Relaxed structures from a DFT study of N on Si's site next to S on Si's site in Si (Fd-3m)

They can include metastable forms and reference structures, such as a clean host or a free molecule. Learned potentials proposed many of the starting structures, and made any amorphous part.

A periodic cell (NSSi214, net moment 1 μB), relaxed in HSE06:
216
Lattice="16.3327 0 0 0 0 16.3327 0 -16.3327 0" pbc="T T T"
Si 11.631 -15.591 0.619
Si 6.244 -15.804 0.685
Si 0.685 -15.657 0.68
Si 3.447 -12.979 0.685
Si 8.851 -12.937 0.677
Si 14.308 -12.913 0.677
Si 0.688 -10.201 0.686
Si 6.126 -10.217 0.684
Si 11.565 -10.204 0.68
Si 3.405 -7.484 0.693
Si 8.835 -7.48 0.692
Si 14.243 -7.441 0.685
Si 0.671 -4.763 0.684
Si 6.118 -4.77 0.727
Si 11.417 -4.645 0.685
Si 3.408 -2.053 0.692
Si 14.284 -2.038 0.677
N 8.48 -2.409 1.048
Si 9.84 -3.272 1.911
Si 7.617 -1.048 1.911
Si 4.842 -14.377 2.026
Si 10.191 -14.343 2.001
Si 15.643 -14.302 2.033
Si 2.056 -11.599 2.033
Si 7.487 -11.582 2.041
Si 12.919 -11.578 2.033
Si 4.752 -8.867 2.047
Si 10.199 -8.847 2.042
Si 15.623 -8.833 2.033
Si 2.021 -6.136 2.047
Si 12.844 -6.046 2.026
Si 15.64 -3.402 2.041
Si 2.041 -0.69 2.042
Si 12.878 -0.697 2.001
Si 7.453 -6.157 2.075
Si 4.732 -3.436 2.075
Si 8.842 -15.804 3.284
Si 11.417 -2.047 3.284
Si 3.418 -15.669 3.394
Si 14.256 -15.664 3.373
Si 6.136 -12.964 3.392
Si 11.558 -12.966 3.373
Si 0.678 -12.944 3.396
Si 3.396 -10.231 3.406
Si 8.843 -10.217 3.401
Si 14.278 -10.211 3.396
Si 0.658 -7.493 3.406
Si 6.102 -7.519 3.425
Si 11.552 -7.471 3.394
Si 3.369 -4.787 3.425
Si 8.801 -4.77 3.409
Si 14.258 -4.753 3.392
Si 6.118 -2.088 3.409
Si 0.671 -2.046 3.401
Si 7.502 -14.377 4.685
Si 10.205 -11.592 4.746
Si 12.844 -3.387 4.685
Si 15.629 -0.684 4.746
Si 2.049 -14.303 4.751
Si 12.922 -14.299 4.752
Si 4.769 -11.595 4.758
Si 15.651 -11.571 4.752
Si 2.033 -8.856 4.763
Si 7.48 -8.867 4.775
Si 12.918 -8.839 4.751
Si 4.748 -6.141 4.779
Si 10.192 -6.117 4.756
Si 15.626 -6.119 4.758
Si 2.021 -3.408 4.775
Si 7.453 -3.436 4.796
Si 4.771 -0.697 4.756
Si 10.201 -0.687 4.758
Si 0.679 -15.663 6.108
Si 6.133 -15.669 6.109
Si 11.563 -15.658 6.117
Si 8.842 -12.979 6.08
Si 3.404 -12.944 6.124
Si 14.289 -12.933 6.11
Si 0.675 -10.214 6.124
Si 6.121 -10.231 6.131
Si 11.558 -10.21 6.108
Si 3.39 -7.499 6.137
Si 8.834 -7.484 6.122
Si 14.277 -7.485 6.124
Si 0.658 -4.767 6.131
Si 11.552 -4.755 6.109
Si 3.405 -2.055 6.122
Si 8.835 -2.053 6.119
Si 14.243 -2.047 6.08
Si 6.102 -4.787 6.158
Si 4.777 -14.303 7.478
Si 10.207 -14.297 7.476
Si 15.66 -14.29 7.468
Si 2.045 -11.573 7.482
Si 7.494 -11.599 7.472
Si 12.931 -11.561 7.468
Si 4.765 -8.856 7.495
Si 10.205 -8.84 7.479
Si 15.649 -8.843 7.482
Si 2.033 -6.124 7.495
Si 7.48 -6.136 7.506
Si 12.918 -6.112 7.478
Si 4.752 -3.408 7.506
Si 10.199 -3.403 7.486
Si 15.623 -3.394 7.472
Si 2.048 -0.684 7.479
Si 7.485 -0.69 7.486
Si 12.924 -0.682 7.476
Si 3.419 -15.663 8.849
Si 8.847 -15.657 8.842
Si 14.301 -15.653 8.825
Si 0.686 -12.933 8.841
Si 6.131 -12.944 8.849
Si 11.568 -12.92 8.825
Si 8.842 -10.201 8.84
Si 14.289 -10.202 8.841
Si 11.558 -7.469 8.849
Si 14.278 -4.757 8.849
Si 0.688 -2.047 8.84
Si 11.565 -2.041 8.842
Si 3.403 -10.214 8.853
Si 0.675 -7.485 8.853
Si 6.121 -7.493 8.869
Si 3.396 -4.767 8.869
Si 8.843 -4.763 8.856
Si 6.126 -2.046 8.856
Si 2.059 -14.29 10.2
Si 7.495 -14.302 10.217
Si 12.948 -14.273 10.176
Si 4.775 -11.571 10.209
Si 10.216 -11.554 10.193
Si 15.661 -11.56 10.199
Si 2.045 -8.843 10.211
Si 7.494 -8.833 10.237
Si 12.931 -8.829 10.2
Si 4.769 -6.119 10.234
Si 10.205 -6.107 10.231
Si 15.651 -6.113 10.209
Si 2.056 -3.394 10.237
Si 7.487 -3.402 10.22
Si 12.919 -3.394 10.217
Si 4.782 -0.684 10.231
Si 10.21 -0.678 10.206
Si 15.667 -0.673 10.193
Si 11.59 -15.631 11.531
Si 0.702 -15.653 11.559
Si 6.155 -15.664 11.604
Si 3.418 -12.933 11.571
Si 8.85 -12.913 11.552
Si 14.301 -12.92 11.559
Si 0.686 -10.202 11.571
Si 6.131 -10.211 11.582
Si 11.568 -10.187 11.559
Si 3.404 -7.485 11.583
Si 14.289 -7.471 11.571
Si 8.842 -7.441 11.617
Si 0.678 -4.757 11.582
Si 6.136 -4.753 11.602
Si 11.558 -4.734 11.604
Si 3.447 -2.047 11.617
Si 8.851 -2.038 11.576
Si 14.308 -2.038 11.552
Si 4.776 -14.299 12.938
Si 15.684 -14.273 12.912
Si 10.259 -14.244 12.883
Si 2.059 -11.561 12.929
Si 7.495 -11.578 12.941
Si 12.948 -11.538 12.912
Si 4.777 -8.839 12.942
Si 10.207 -8.837 12.936
Si 15.66 -8.829 12.929
Si 2.049 -6.112 12.942
Si 12.922 -6.113 12.938
Si 15.643 -3.394 12.941
Si 2.052 -0.682 12.936
Si 12.977 -0.629 12.883
Si 7.502 -6.046 13.016
Si 4.842 -3.387 13.016
Si 10.191 -3.362 12.982
Si 7.526 -0.697 12.982
Si 8.909 -15.591 14.229
Si 11.631 -1.98 14.229
Si 3.411 -15.658 14.297
Si 14.329 -15.631 14.27
Si 6.155 -12.966 14.302
Si 0.702 -12.92 14.292
Si 11.59 -12.892 14.27
Si 3.419 -10.21 14.302
Si 8.847 -10.204 14.295
Si 14.301 -10.187 14.292
Si 0.679 -7.469 14.302
Si 6.133 -7.471 14.308
Si 11.563 -7.478 14.297
Si 3.418 -4.755 14.308
Si 14.256 -4.734 14.302
Si 0.685 -2.041 14.295
Si 8.842 -4.645 14.443
Si 6.244 -2.047 14.443
S 10.358 -0.531 15.502
Si 12.977 -14.244 15.601
Si 10.21 -11.567 15.65
Si 15.667 -11.554 15.645
Si 15.654 -0.678 15.65
Si 2.052 -14.297 15.653
Si 7.526 -14.343 15.669
Si 4.782 -11.592 15.656
Si 2.048 -8.84 15.655
Si 7.485 -8.847 15.661
Si 12.924 -8.837 15.653
Si 4.771 -6.117 15.669
Si 10.201 -6.12 15.659
Si 15.629 -6.107 15.656
Si 2.041 -3.403 15.661
Si 12.878 -3.362 15.669
Si 4.769 -0.687 15.659
Si 7.617 -3.272 16.02

A periodic cell (NSSi214, charge +1), relaxed in HSE06:
216
Lattice="16.3327 0 0 0 0 16.3327 0 -16.3327 0" pbc="T T T"
Si 11.591 -15.657 0.655
Si 0.685 -15.648 0.689
Si 6.14 -15.642 0.696
Si 3.426 -12.907 0.719
Si 8.866 -12.927 0.691
Si 14.3 -12.939 0.674
Si 0.691 -10.192 0.696
Si 6.136 -10.197 0.692
Si 11.581 -10.208 0.681
Si 3.405 -7.467 0.691
Si 8.851 -7.481 0.678
Si 14.299 -7.471 0.651
Si 6.125 -4.752 0.681
Si 11.573 -4.76 0.656
Si 0.676 -4.742 0.655
Si 3.394 -2.032 0.674
Si 8.861 -2.034 0.651
Si 14.29 -2.042 0.67
Si 10.227 -14.301 2.039
Si 15.652 -14.294 2.048
Si 7.493 -11.57 2.049
Si 12.936 -11.581 2.04
Si 10.208 -8.852 2.037
Si 4.762 -8.84 2.049
Si 15.647 -8.841 2.048
Si 2.032 -6.105 2.039
Si 7.481 -6.124 2.037
Si 12.926 -6.133 2.019
Si 4.751 -3.397 2.04
Si 10.2 -3.407 2.019
Si 15.648 -3.402 2.033
Si 2.039 -0.681 2.048
Si 7.492 -0.685 2.048
Si 12.931 -0.684 2.033
Si 4.776 -14.291 2.066
Si 2.042 -11.557 2.066
Si 3.398 -15.653 3.413
Si 8.853 -15.656 3.409
Si 14.29 -15.661 3.403
Si 0.679 -12.934 3.413
Si 6.135 -12.927 3.422
Si 11.582 -12.941 3.411
Si 3.405 -10.198 3.422
Si 8.851 -10.21 3.407
Si 14.299 -10.238 3.417
Si 0.677 -7.48 3.409
Si 6.122 -7.481 3.407
Si 11.57 -7.495 3.394
Si 3.392 -4.751 3.411
Si 8.838 -4.763 3.394
Si 14.284 -4.777 3.381
Si 0.672 -2.043 3.403
Si 6.095 -2.034 3.417
Si 11.556 -2.048 3.381
Si 12.904 -3.428 4.727
Si 2.037 -14.296 4.77
Si 7.483 -14.301 4.783
Si 12.937 -14.309 4.779
Si 4.764 -11.569 4.779
Si 10.208 -11.582 4.764
Si 15.647 -11.619 4.811
Si 7.481 -8.852 4.764
Si 12.926 -8.87 4.756
Si 2.032 -8.849 4.783
Si 4.75 -6.124 4.764
Si 10.194 -6.138 4.75
Si 15.638 -6.124 4.764
Si 2.024 -3.395 4.779
Si 7.463 -3.407 4.756
Si 4.713 -0.685 4.811
Si 10.209 -0.695 4.764
Si 15.639 -0.694 4.766
Si 0.673 -15.66 6.124
Si 6.099 -15.657 6.147
Si 11.574 -15.669 6.129
Si 3.396 -12.937 6.134
Si 8.855 -12.941 6.138
Si 0.676 -10.234 6.147
Si 6.125 -10.208 6.137
Si 11.573 -10.233 6.129
Si 3.392 -7.477 6.138
Si 8.838 -7.495 6.126
Si 14.284 -7.508 6.112
Si 0.664 -4.759 6.129
Si 6.1 -4.76 6.129
Si 11.552 -4.781 6.108
Si 14.255 -2.077 6.086
Si 8.825 -2.048 6.112
Si 14.303 -13.016 6.204
Si 3.317 -2.029 6.204
Si 4.726 -14.297 7.517
Si 10.223 -14.309 7.493
Si 2.036 -11.606 7.517
Si 7.484 -11.581 7.492
Si 12.94 -11.6 7.496
Si 10.2 -8.87 7.482
Si 15.648 -8.856 7.487
Si 4.751 -8.849 7.492
Si 12.904 -6.162 7.46
Si 2.024 -6.109 7.493
Si 7.463 -6.133 7.482
Si 4.733 -3.393 7.496
Si 10.171 -3.428 7.46
Si 15.598 -3.416 7.472
Si 7.477 -0.684 7.487
Si 12.917 -0.735 7.472
Si 15.649 -14.447 7.601
Si 1.886 -0.684 7.601
Si 8.847 -15.661 8.845
Si 14.29 -10.219 8.846
Si 0.672 -7.486 8.846
Si 11.556 -7.508 8.84
Si 8.825 -4.777 8.84
Si 14.255 -4.802 8.811
Si 11.531 -2.077 8.811
Si 6.114 -2.042 8.846
Si 3.35 -15.675 8.892
Si 0.658 -12.983 8.892
Si 11.648 -13.016 8.859
Si 6.118 -12.939 8.856
Si 3.394 -10.215 8.856
Si 8.862 -10.238 8.855
Si 6.095 -7.471 8.855
Si 3.317 -4.684 8.859
Si 14.414 -16.029 8.969
Si 0.304 -1.919 8.969
N 15.281 -1.052 9.836
Si 13.045 -14.447 10.205
Si 7.492 -14.294 10.208
Si 10.255 -11.619 10.203
Si 15.659 -11.568 10.215
Si 4.783 -11.549 10.211
Si 12.931 -8.856 10.204
Si 2.039 -8.84 10.208
Si 7.492 -8.841 10.203
Si 4.713 -6.078 10.203
Si 10.209 -6.124 10.194
Si 15.639 -6.122 10.195
Si 7.477 -3.402 10.204
Si 12.917 -3.416 10.154
Si 1.886 -3.287 10.205
Si 4.765 -0.674 10.215
Si 10.211 -0.694 10.195
Si 2.102 -14.23 10.293
Si 14.414 -1.919 11.192
Si 14.336 -12.983 11.546
Si 3.35 -1.996 11.546
Si 11.568 -15.66 11.561
Si 6.133 -15.648 11.573
Si 3.456 -12.877 11.633
Si 8.858 -12.934 11.568
Si 0.685 -10.2 11.573
Si 6.14 -10.192 11.579
Si 11.591 -10.234 11.565
Si 3.399 -7.475 11.568
Si 8.853 -7.48 11.566
Si 14.29 -7.486 11.56
Si 0.673 -4.765 11.561
Si 11.574 -4.759 11.552
Si 6.099 -4.742 11.565
Si 8.847 -2.043 11.56
S 0.822 -15.511 11.711
Si 15.649 -3.287 12.774
Si 13.045 -0.684 12.774
Si 10.215 -14.296 12.925
Si 7.51 -11.557 12.931
Si 12.962 -11.606 12.924
Si 4.776 -8.823 12.931
Si 10.227 -8.849 12.921
Si 15.652 -8.84 12.928
Si 2.037 -6.118 12.925
Si 7.483 -6.105 12.921
Si 12.937 -6.109 12.912
Si 4.726 -3.371 12.924
Si 10.223 -3.395 12.912
Si 7.492 -0.681 12.928
Si 4.814 -14.267 12.954
Si 15.737 -14.23 12.991
Si 2.066 -11.519 12.954
Si 2.102 -0.595 12.991
Si 14.336 -15.675 14.238
Si 14.303 -4.684 14.205
Si 0.658 -1.996 14.238
Si 11.648 -2.029 14.205
Si 8.858 -15.653 14.287
Si 3.456 -15.588 14.345
Si 0.745 -12.877 14.345
Si 6.163 -12.907 14.314
Si 11.578 -12.937 14.284
Si 3.426 -10.17 14.314
Si 8.866 -10.198 14.294
Si 14.3 -10.215 14.282
Si 0.679 -7.475 14.287
Si 6.135 -7.467 14.294
Si 11.582 -7.477 14.28
Si 3.396 -4.755 14.284
Si 8.855 -4.751 14.28
Si 6.118 -2.032 14.282
Si 12.962 -14.297 15.615
Si 12.936 -8.849 15.64
Si 10.208 -6.124 15.639
Si 15.647 -6.078 15.602
Si 2.036 -3.371 15.615
Si 7.484 -3.397 15.64
Si 12.94 -3.393 15.621
Si 10.255 -0.685 15.602
Si 2.066 -14.267 15.703
Si 7.51 -14.291 15.665
Si 4.777 -11.555 15.666
Si 10.223 -11.569 15.652
Si 15.655 -11.549 15.672
Si 2.042 -8.823 15.665
Si 7.493 -8.84 15.651
Si 4.764 -6.11 15.652
Si 4.783 -0.677 15.672
Si 15.659 -0.674 15.653

A periodic cell (NSSi214, charge +1), relaxed in HSE06:
216
Lattice="16.3327 0 0 0 0 16.3327 0 -16.3327 0" pbc="T T T"
Si 11.631 -15.591 0.596
Si 6.24 -15.808 0.683
Si 0.687 -15.654 0.68
Si 3.45 -12.98 0.685
Si 8.854 -12.929 0.673
Si 14.311 -12.91 0.677
Si 0.687 -10.202 0.685
Si 6.126 -10.217 0.684
Si 11.567 -10.201 0.68
Si 3.403 -7.485 0.694
Si 8.833 -7.483 0.693
Si 14.241 -7.439 0.685
Si 0.672 -4.763 0.684
Si 6.111 -4.777 0.735
Si 11.414 -4.648 0.683
Si 3.405 -2.055 0.693
Si 14.292 -2.035 0.673
N 8.474 -2.414 1.052
Si 9.831 -3.28 1.918
Si 7.608 -1.058 1.918
Si 4.843 -14.377 2.029
Si 10.185 -14.344 1.996
Si 15.645 -14.3 2.032
Si 2.057 -11.599 2.033
Si 7.485 -11.58 2.042
Si 12.921 -11.576 2.031
Si 4.751 -8.869 2.047
Si 10.199 -8.847 2.042
Si 15.622 -8.832 2.033
Si 2.02 -6.138 2.047
Si 12.844 -6.045 2.029
Si 15.641 -3.403 2.042
Si 2.042 -0.689 2.042
Si 12.877 -0.703 1.996
Si 7.45 -6.163 2.077
Si 4.725 -3.438 2.077
Si 8.844 -15.808 3.286
Si 11.413 -2.045 3.287
Si 3.418 -15.67 3.395
Si 14.254 -15.658 3.371
Si 6.135 -12.961 3.392
Si 11.563 -12.967 3.371
Si 0.679 -12.942 3.396
Si 3.395 -10.231 3.406
Si 8.843 -10.217 3.401
Si 14.279 -10.21 3.396
Si 0.658 -7.494 3.406
Si 6.099 -7.523 3.428
Si 11.551 -7.47 3.395
Si 3.366 -4.789 3.428
Si 8.793 -4.777 3.416
Si 14.26 -4.754 3.392
Si 6.111 -2.096 3.416
Si 0.672 -2.045 3.401
Si 7.498 -14.377 4.684
Si 2.05 -14.302 4.75
Si 10.204 -11.595 4.741
Si 12.92 -8.838 4.75
Si 12.844 -3.39 4.684
Si 15.627 -0.685 4.741
Si 12.923 -14.298 4.754
Si 4.768 -11.594 4.759
Si 15.652 -11.569 4.751
Si 2.033 -8.856 4.762
Si 7.479 -8.869 4.776
Si 4.746 -6.142 4.78
Si 10.192 -6.12 4.759
Si 15.627 -6.12 4.759
Si 2.02 -3.409 4.776
Si 7.45 -3.438 4.802
Si 4.768 -0.697 4.759
Si 10.2 -0.688 4.764
Si 0.678 -15.662 6.105
Si 6.132 -15.67 6.109
Si 11.564 -15.657 6.117
Si 8.842 -12.98 6.077
Si 3.403 -12.943 6.124
Si 14.291 -12.93 6.109
Si 0.676 -10.213 6.124
Si 6.121 -10.231 6.132
Si 11.56 -10.21 6.105
Si 3.389 -7.499 6.138
Si 8.833 -7.485 6.124
Si 14.278 -7.485 6.124
Si 0.658 -4.768 6.132
Si 11.551 -4.756 6.109
Si 3.403 -2.056 6.124
Si 8.834 -2.055 6.122
Si 14.241 -2.046 6.077
Si 6.099 -4.789 6.161
Si 4.777 -14.302 7.477
Si 10.207 -14.295 7.475
Si 15.663 -14.288 7.466
Si 2.046 -11.571 7.481
Si 7.494 -11.599 7.47
Si 12.933 -11.559 7.466
Si 4.765 -8.856 7.494
Si 10.205 -8.841 7.479
Si 15.65 -8.842 7.481
Si 2.033 -6.124 7.494
Si 7.479 -6.138 7.507
Si 12.92 -6.111 7.477
Si 4.751 -3.409 7.507
Si 10.199 -3.404 7.485
Si 15.622 -3.395 7.471
Si 2.048 -0.684 7.479
Si 7.485 -0.689 7.485
Si 12.926 -0.682 7.475
Si 3.422 -15.662 8.849
Si 8.847 -15.654 8.84
Si 14.304 -15.651 8.822
Si 0.688 -12.931 8.839
Si 6.131 -12.942 8.848
Si 11.57 -12.917 8.822
Si 8.842 -10.202 8.84
Si 14.29 -10.201 8.839
Si 11.56 -7.466 8.849
Si 14.279 -4.758 8.848
Si 0.687 -2.046 8.84
Si 11.567 -2.042 8.84
Si 3.403 -10.213 8.851
Si 0.676 -7.485 8.851
Si 6.121 -7.494 8.869
Si 3.395 -4.768 8.869
Si 8.843 -4.763 8.855
Si 6.126 -2.045 8.855
Si 2.061 -14.288 10.197
Si 7.495 -14.3 10.214
Si 12.953 -14.268 10.169
Si 4.776 -11.569 10.207
Si 10.218 -11.553 10.192
Si 15.664 -11.558 10.196
Si 2.046 -8.842 10.21
Si 7.494 -8.832 10.237
Si 12.933 -8.827 10.197
Si 4.768 -6.12 10.232
Si 10.204 -6.102 10.233
Si 15.652 -6.113 10.207
Si 2.056 -3.395 10.237
Si 7.485 -3.403 10.218
Si 12.921 -3.393 10.214
Si 4.786 -0.685 10.233
Si 10.212 -0.676 10.199
Si 15.668 -0.67 10.192
Si 11.594 -15.628 11.518
Si 8.85 -12.91 11.549
Si 14.311 -2.038 11.549
Si 0.705 -15.652 11.556
Si 6.157 -15.658 11.606
Si 3.418 -12.93 11.568
Si 14.305 -12.916 11.555
Si 0.688 -10.201 11.57
Si 6.131 -10.21 11.581
Si 11.57 -10.184 11.556
Si 3.403 -7.485 11.582
Si 14.291 -7.47 11.569
Si 8.842 -7.439 11.619
Si 0.679 -4.758 11.581
Si 6.135 -4.754 11.6
Si 11.563 -4.732 11.606
Si 3.45 -2.046 11.619
Si 8.853 -2.035 11.568
Si 4.773 -14.298 12.936
Si 15.69 -14.268 12.907
Si 10.273 -14.238 12.876
Si 2.061 -11.559 12.927
Si 7.495 -11.576 12.938
Si 12.953 -11.531 12.906
Si 4.777 -8.838 12.94
Si 10.207 -8.836 12.933
Si 15.662 -8.827 12.927
Si 2.05 -6.111 12.94
Si 12.923 -6.116 12.937
Si 15.646 -3.393 12.938
Si 2.053 -0.682 12.933
Si 12.984 -0.616 12.876
Si 7.498 -6.045 13.016
Si 4.843 -3.39 13.016
Si 10.186 -3.357 12.983
Si 7.532 -0.703 12.983
Si 8.933 -15.591 14.23
Si 11.63 -1.955 14.23
Si 3.41 -15.657 14.295
Si 14.342 -15.628 14.266
Si 6.157 -12.967 14.297
Si 0.705 -12.917 14.29
Si 11.593 -12.879 14.266
Si 3.422 -10.21 14.3
Si 8.847 -10.201 14.293
Si 14.304 -10.184 14.29
Si 0.678 -7.466 14.3
Si 6.132 -7.47 14.308
Si 11.564 -7.479 14.295
Si 3.418 -4.756 14.308
Si 14.254 -4.732 14.297
Si 0.687 -2.042 14.293
Si 8.844 -4.648 14.446
Si 6.24 -2.044 14.446
S 10.35 -0.539 15.511
Si 12.984 -14.238 15.587
Si 10.212 -11.56 15.647
Si 15.668 -11.553 15.641
Si 15.661 -0.676 15.647
Si 2.052 -14.295 15.653
Si 7.532 -14.344 15.674
Si 4.786 -11.595 15.656
Si 2.048 -8.841 15.655
Si 7.485 -8.847 15.66
Si 12.926 -8.836 15.653
Si 4.769 -6.12 15.668
Si 10.2 -6.125 15.66
Si 15.626 -6.102 15.656
Si 2.042 -3.404 15.66
Si 12.877 -3.357 15.674
Si 4.763 -0.688 15.66
Si 7.608 -3.28 16.028
